DFT results

CuO4S [P-1]
functional: r2SCAN shifted to the HSE06 gap
refractive index at 589 nm in a direction 28° from the a axis: 1.69
refractive index at 589 nm in a direction 50° from the b axis: 1.70
n(589 nm) at 36° from c: 1.87

Li3NaNiO6Te [C2]
functional: r2SCAN+U shifted to the HSE06 gap
refractive index (589 nm, nearly ⊥ ab plane): 1.83
refractive index n for 589 nm light polarised nearly perpendicular to (010): 1.85
refractive index at 589 nm in a direction 6° from the a axis: 1.85

Rb2NaNpCl6 [P21/c]
functional: r2SCAN+rVV10 shifted to the HSE06 gap
refractive index at 589 nm in a direction 12° from the a axis: 1.64
n(589 nm) at 47° from c: 1.65
real part of the refractive index for E ∥ b at 589 nm: 1.66

C22H26CdCl2N6O12 [P-1]
functional: r2SCAN+rVV10 shifted to the HSE06 gap
refractive index at 589 nm in a direction 40° from the a axis: 1.57
n(589 nm) at 46° from c: 1.85
n(589 nm) at 44° from c: 2.31

Br4Cs2I2Ta [I4/mmm]
functional: r2SCAN+rVV10 shifted to the HSE06 gap
refractive index for 589 nm light polarised normal to the c axis: 1.97
RI at 589 nm (along c): 1.96

Ag2HfTe4Tl2 [C2/m]
functional: r2SCAN shifted to the HSE06 gap + spin-orbit coupling
refractive index at 589 nm in a direction 21° from the a axis: 4.15
real part of the refractive index for E ∥ b at 589 nm: 4.16
n(589 nm) at 43° from c: 4.53

BaGa4O12Sb2 [I4/m]
functional: r2SCAN shifted to the HSE06 gap
refractive index for 589 nm light polarised normal to the c axis: 1.88
RI at 589 nm (along c): 1.91

CsCuF6Sr [Imma]
functional: r2SCAN shifted to the HSE06 gap
refractive index n along [100] at λ = 589 nm: 1.65
real part of the refractive index for E ∥ b at 589 nm: 1.58
RI at 589 nm (along c): 1.59

CaCl4LiNa [Imma]
functional: r2SCAN+rVV10 shifted to the HSE06 gap
refractive index n along [100] at λ = 589 nm: 1.63
real part of the refractive index for E ∥ b at 589 nm: 1.64
RI at 589 nm (along c): 1.64

O24P6SbTi3V2 [R3]
functional: r2SCAN+U shifted to the HSE06 gap
refractive index for 589 nm light polarised normal to the c axis: 1.90
RI at 589 nm (along c): 2.22

F7Tl3Zr [R3m]
functional: r2SCAN shifted to the HSE06 gap
refractive index for 589 nm light polarised normal to the c axis: 1.84
RI at 589 nm (along c): 1.78

C7H12O4 [P-1]
functional: r2SCAN+rVV10 shifted to the HSE06 gap
refractive index at 589 nm in a direction 47° from the b axis: 1.54
n(589 nm) at 32° from c: 1.63
refractive index at 589 nm in a direction 29° from the a axis: 1.64